Calculated properties

CaHgO<sub>2</sub> [R-3m, no. 166] was studied in DFT-HSE06, where its theoretical E<sub>g</sub> (direct) equals 4.31 eV and its theoretical density equals 6.48 g/cm3. ZnBr2 [R-3m] was studied in DFT-HSE06, where its theoretical E<sub>g</sub> (direct) equals 4.62 eV. Al2BP2O8(PO4) [I-4] was studied in DFT-HSE06, where its theoretical E<sub>g</sub> (direct) equals 8.03 eV. K2Ce(BO3)2 [R-3m] was studied in DFT-HSE06, where its theoretical E<sub>g</sub> (direct) equals 3.16 eV.